{"formula": "Zn solute at the Σ13 (510)/[001] symmetrical tilt grain boundary of fcc Cu", "case": "one impurity atom per 0.98 nm²", "xc": "RPBE", "remark": "only its sign in r2SCAN was checked against measurements", "change in Griffith work of interfacial separation per solute atom (Rice-Wang, negative if embrittling), solute kept at the site where cleavage finds it [eV]": -0.02}
{"formula": "wurtzite GaN", "sg": "P63mc", "case": "Zn on Ga's site next to a vacancy of Ga, net spin 0 μB at charge 0 and 1 μB at charge -1, in a metastable form at charge -1", "xc": "DFT (r2SCAN)", "remark": "the same atoms are lower as another defect; a lower electronic state was found; such energies were too low in their lab check", "vertical luminescence energy for conduction-band electron capture, initial defect charge 0 [eV]": 0.07, "vertical absorption energy for exciting an electron from the defect at charge -1 to the conduction band [eV]": 1.73, "classical (Franck-Condon) emission energy for radiative hole capture at charge -1 [eV]": 0.64, "vertical hole photoionization energy of the defect in charge state 0 [eV]": 2.30}
{"formula": "cubic Y2O3", "case": "pair made of germanium substituting for yttrium and aluminum substituting for yttrium (Ge(Y)–Al(Y)), charge 0, spin 1/2, on the Y site with 6 O at a mean 2.28 Å and the Y site with 6 O at a mean 2.28 Å, about C1 symmetry, nucleus: Ge with 3 O at 1.82 to 1.89 Å, part of the defect and with the most spin", "xc": "hybrid DFT (HSE06)", "remark": "this charge is never the stable one; the isotropic part lacks core polarization", "principal HFCC A(⁷³Ge), smallest in magnitude [MHz]": -791, "germanium-73 hyperfine tensor eigenvalue with the middle absolute value [MHz]": -791, "largest-magnitude principal value of the ⁷³Ge hyperfine tensor [MHz]": -842}
{"formula": "wet-etch step in which aqueous NH2O⁻ breaks the Ge-Si bond of the SiGe cluster model GeH(OH)2-SiH3", "case": "extra explicit waters: 3, etchant: 1 M, mechanism: associative", "xc": "PBE0-D3(BJ)/SMD//B3LYP-D4", "remark": "this method missed its lab check", "Gibbs free energy of the product complex relative to the separated reactants at 25 °C [kJ mol⁻¹]": -6.6}
{"formula": "binding of P2O7⁴⁻ to [Ce(H2O)8]³⁺ in water to give [Ce(P2O7)(H2O)6]⁻ and 2 H2O", "case": "ligand, in any protonation state: pyrophosphate", "xc": "ωB97M-V/SMD//B3LYP-D4 with no outer waters", "remark": "this method missed its lab check; the method's mean absolute error on like measurements is 9.3 log units", "decadic logarithm of the complexation constant at 25 °C": 30.0, "ΔG°_rxn(25 °C) [kJ mol⁻¹]": -171.0}
{"formula": "hydroxylated bixbyite In2O3(111), with 3.4 bridging OH per nm²", "case": "surface O atom (bonded to 3 In; accepting an H bond from N; 0.5 Å below the adsorbate-free surface's top heavy atom) beside reacted Hf(NMe2)4 (turned into C8H25HfN4 (with H from the slab, on In and O)), coverage 0.56 per nm²", "xc": "PBEsol ΔSCF on r²SCAN+rVV10 geometries", "remark": "its lab check passed, but had no case like this; other products may be lower", "O 1s core ionization energy (relative to the vacuum level of the surface with no adsorbate, calibrated using one experimental peak) [eV]": 533.78, "O 1s core-level shift with respect to the substrate line [eV]": -0.27}
{"formula": "amorphous mixed oxide of indium, gallium and zinc in the atomic proportions 3:2:1", "case": "In atom (bonded to 6 O at 2.06 to 2.32 Å), non-defective cell, melt-quench realization 7", "xc": "LAK on r²SCAN geometries", "remark": "such values missed their lab check, which had only other elements; a learned potential made the glass", "¹¹⁵In nuclear quadrupole coupling constant (C_Q) [MHz]": 222}
{"formula": "gas-phase ion-pair formation e⁻ + CoCp(SMe2) → CoCp⁻ + Me2S⁺ + e⁻", "xc": "PBE0-D3(BJ)//ωB97X-D3(BJ)", "remark": "not checked against measurements; a structure keeps a stray imaginary mode", "thermochemical reaction threshold ΔE(0 K) [eV]": 9.10}
{"formula": "In(CH3O)2(CH3)···CH3OH precursor complex on the gas-phase protolysis pathway to In(CH3O)3 + CH4", "case": "multiplicity: singlet", "xc": "PW6B95-D3(BJ)//ωB97X-D3(BJ)", "remark": "not checked against measurements", "relative enthalpy ΔH at 298 K (isolated reactants taken as zero) [kJ mol⁻¹]": -67.0}
{"formula": "rhombohedral LaAlO3", "sg": "R-3c", "case": "interstitial Zn, in the lowest form on its migration path", "xc": "DFT (r2SCAN)", "remark": "rough, as the host's stress is far from linear; not checked against measurements", "minimum eigenvalue of the elastic dipole tensor P(q = +2), electron chemical potential at the VBM (positive for a defect that expands the host) [eV]": 14.4, "middle eigenvalue of the elastic dipole tensor, charge state +2, EF at the valence band maximum (positive for lattice expansion) [eV]": 16.8, "largest elastic dipole eigenvalue at charge +2, Fermi energy at the valence-band maximum (positive if the lattice expands) [eV]": 35.1}
{"formula": "otherwise H-terminated Ge(110)", "case": "band of the Ge-H stretch of GeH bonded to three Ge (one mode per cell) beside the reacting site before the step AsH3(g) → AsH2* + H* (at two bonded surface atoms (bare Ge and bare Ge)), cell covering 1.4 square nanometres", "xc": "DFT (PBEsol)", "remark": "not checked against measurements", "out-of-plane IR intensity per cell [km/mol]": 14}
{"formula": "rutile TiO2 with 1 Ti replaced by Er and 1 by Ta in a supercell of 16 formula units", "case": "space group Cm, lowest-energy configuration sampled, fully relaxed at zero pressure", "xc": "r²SCAN+rVV10", "remark": "not checked against measurements; the rutile cell can't hold a distortion that may lower it", "max. O displacement from ideal site [Å]": 0.27}
{"formula": "amorphous GaZnO_x (Ga/Zn = 1/1)", "case": "O atom (bonded to 3 Ga; to 3 Ga and 1 Zn without the defect; 3.37 Å from the defect) at interstitial H (charge -1; as a hydroxyl; nearest metals Zn at 2.2 Å, Zn at 2.3 Å, Ga at 2.4 Å, Ga at 2.5 Å and Zn at 2.6 Å)", "xc": "DFT (r2SCAN)", "remark": "not checked against measurements; a learned potential made the glass; metals trap two of the electrons; includes a lasting rearrangement of the glass; without the cell's charged background, about 0.2 eV higher per unit of positive charge; with the core hole its sign may differ", "initial-state chemical shift of the O 1s binding energy from its mean in the defect-free film [eV]": -0.16, "O 1s binding energy shift in the initial-state approximation, relative to the same atom without the defect [eV]": -0.01}
{"formula": "wurtzite AlN with oxygen substituted on 6.25% of anion sites and a compensating cation-vacancy concentration of 2.08% of cation sites", "case": "(0001)-oriented film, +2% biaxial strain, Al47N45O3 supercell", "xc": "HSE06 on r²SCAN+rVV10 geometries", "remark": "this method missed its lab check", "calculated bandgap (counting any defect levels) [eV]": 4.4}
{"formula": "BBr2 + GeH3Br abstraction channel of the gas-phase BBr3 + GeH3 reaction", "xc": "r²SCAN-D4//ωB97X-D3(BJ)", "remark": "the same calculation in ωB97M-V missed its lab check on activation energies; the saddle lies below the separated products", "298 K activation enthalpy for the doublet channel measured from the separated-reactant asymptote [kJ mol⁻¹]": 48.7}
{"formula": "IrAl3", "sg": "P63/mmc, hexagonal", "case": "Al_Ir–V_Ir defect complex", "xc": "PBEsol + transition-state theory with r²SCAN vibrations", "remark": "the same calculation in r2SCAN missed its lab check on diffusion in compounds; its lowest form is Al vacancy plus 2 × Al on Ir's site; a lower path may exist; may depend on the cell's size; may not be converged with the cell's size; the crystal distorts easily, so it may depend on the cell; an unusually large prefactor, for which the harmonic approximation is untested", "base-10 logarithm of the c-axis defect diffusivity in cm²/s at 300 °C": -28.6}